First-principles data

NiV (P4/mmm, #123), +1% [001] uniaxial strain, lateral dimensions fixed by TM => theoretical band-gap energy 0.0 eV
Rb2InBiI6 (R3) by MACE-MPA-0 (machine-learned potential) => wavenumber of the lowest-lying optical phonon at the Brillouin zone centre (negative if imaginary) 20.37 cm^-1
KCsS (Pnma, #62), cell parameters taken from RbKS by SCAN (remark: doubtful) => harmonic average of the effective mass of holes over crystal directions 1.581 m0
BiZnP (P3m1, #156) by rVV10 => DOS near E_F (about ±0.2 eV) 0.407 states/eV per atom, average Fermi velocity 7.592 10⁵ m/s
AgNCO (Cmcm, #63), under an applied pressure of 4 GPa by r2SCAN+D3(BJ) => longest O–X distance (X = first-shell neighbor) 1.241 Å, volumetric change -11.48 %
Ga3Al2P4As (R3m), +0.5% biaxial strain in the (0001) plane by PET-OMat-S+D3(BJ) (machine-learned potential) => V/N 21 A^3/atom
AlFe4Si3 (P4/mmm, #123), -2.4% equibiaxial strain in (100) by MS-PBEl => R at 589 nm 40.68 %, refractive index n (λ = 589 nm) 3.883, 589 nm extinction coefficient 1.531, refractive index n (λ = 193 nm) 3.203, 193 nm extinction coefficient 1.821
nickel thiophosphate (NiPS3) (C2/m, #12), +1% axial strain in the [100] direction by LDA (remark: doubtful: the gap is so narrow that the bands may be inverted) => CBM effective mass 1.19 m0
LaYRu2CSi2 (Cm) by r²SCAN => V/N 18 A^3/atom
AgAlF6 (R-3, #148), -1% axial strain in the [0001] direction by r²SCAN => length of lattice vector a 4.922 Å, length of lattice vector c 13.40 Å, theoretical density 4.410 g/cc, mean nearest-neighbor separation 1.841 Å, minimum first-shell distance around F 1.806 Å, longest F–X distance (X = first-shell neighbor) 1.806 Å
TaRbP2O8 (C2/m, #12), +1% axial strain in the [001] direction by HSE06 (remark: doubtful) => CBM effective mass 1.11 m0
In2NiAg3Au2 (Amm2, #38) by PBEsol => Debye temperature from elastic constants 203.8 K